Calculations on cubic SrTiO₃ (100) covered by tetragonal TiAl (110) with r2SCAN+rVV10 with HSE06 band edges (remark: this method failed a lab check: a barrier's change between two metals on one substrate) yield an n-type Schottky barrier height of 0.210 eV and a p-type Schottky barrier height of 3.13 eV. Calculations on orthorhombic BaSiO₃ (001) covered by hexagonal Cr₂AlC (0001) with r2SCAN+rVV10 with HSE06 band edges (remark: this method failed a lab check: a barrier's change between two metals on one substrate) yield an n-type Schottky barrier height of 1.30 eV and a p-type Schottky barrier height of 5.16 eV. With r2SCAN+rVV10 with HSE06 band edges, we obtain for monolayer WSSe (S side down) on TaN(100) (remark: this method failed a lab check: a barrier's change between two contacts, against spectra) an n-type Schottky barrier height of 0.445 eV and a p-type Schottky barrier height of 1.48 eV. With r2SCAN+rVV10 with HSE06 band edges, we obtain for cubic BaZrO₃ (100) covered by 413 MAX phase AlTi₄N₃ (0001) (remark: this method failed a lab check: a barrier's change between two metals on one substrate) an n-type Schottky barrier height of 0.563 eV and a p-type Schottky barrier height of 4.12 eV. Calculations on cubic LaP (100) covered by tetragonal Ti₅Si₄ (001) with r2SCAN+rVV10 with HSE06 band edges (remark: this method failed a lab check: a barrier's change between two metals on one substrate) yield an n-type Schottky barrier height of -0.461 eV and a p-type Schottky barrier height of 0.535 eV. With r2SCAN+rVV10 with HSE06 band edges, we obtain for Fm-3m Al(100) on I-42d AgAlSe2(110) (remark: this method failed a lab check: a barrier's change between two metals on one substrate) an n-type Schottky barrier height of 0.728 eV and a p-type Schottky barrier height of 1.58 eV. Calculations on the 4H-SiC/Ti₀.₆Hf₀.₄O₁.₇₁N₀.₁₉ interface with r2SCAN with hybrid band edges (remark: a learned potential made the glass; this method failed a lab check: barrier for electrons) yield a ΔEc (Ti₀.₆Hf₀.₄O₁.₇₁N₀.₁₉ relative to 4H-SiC) of -0.385 eV. Calculations on M-LiTa₃O₈ (110) covered by cubic Nb₃Pt (110) with r2SCAN+rVV10 with HSE06 band edges (remark: this method failed a lab check: a barrier's change between two metals on one substrate) yield an n-type Schottky barrier height of 0.236 eV and a p-type Schottky barrier height of 4.67 eV. Calculations on P63/mmc Ti(10-10) on Pbcn CaB2O4(001), fit 3 with r2SCAN+rVV10 with HSE06 band edges (remark: this method failed a lab check: a barrier's change between two metals on one substrate) yield an n-type Schottky barrier height of 2.20 eV and a p-type Schottky barrier height of 5.02 eV. With r2SCAN+rVV10 with HSE06 band edges, we obtain for tetragonal AgInSe₂ (110) covered by fcc Cu (110) (remark: this method failed a lab check: a barrier's change between two metals on one substrate) an n-type Schottky barrier height of -0.225 eV and a p-type Schottky barrier height of 1.11 eV. Calculations on cubic NaF (100) covered by fcc Au (100) with r2SCAN+rVV10 with HSE06 band edges (remark: this method failed a lab check: a barrier's change between two metals on one substrate) yield an n-type Schottky barrier height of 4.96 eV and a p-type Schottky barrier height of 3.88 eV. With r2SCAN+rVV10 with HSE06 band edges, we obtain for hexagonal PrBr₃ (101̄0) covered by fcc Cu (111) (remark: this method failed a lab check: a barrier's change between two metals on one substrate; 4f levels left out) an n-type Schottky barrier height of 0.906 eV and a p-type Schottky barrier height of 3.40 eV.